## Ta3B2 (space group P4/mbm), Ta-site Au (12-fold site), substitution level 1/18
r2SCAN+SOC results
energy of substitution: 1.74 eV

## La3Bi2Te (space group P-3m1)
GGA-PBEsol results
remark: without LO-TO splitting
maximum zone-center phonon frequency (no LO-TO splitting): 140 cm^-1

## Ta2Pt2Se5Te3 (space group P3m1), neutral Se antisite on the Te site (site 2 of 3), supercell of 36 atoms
rev-vdW-DF2 results
N(E) within ~0.4 eV of EF: 0.413 states/eV per atom

## ordered Ga0.4Al0.6Sb (space group I-4m2), neutral Sb vacancy (next to 4 Ga), relative to the pure elements, supercell of 30 atoms
r²SCAN results
formation energy E_f: 3.36 eV